Simulation summary

Al4PN3 (space group Pm-3m, cubic) by PBEsol => electron effective mass 0.26 electron masses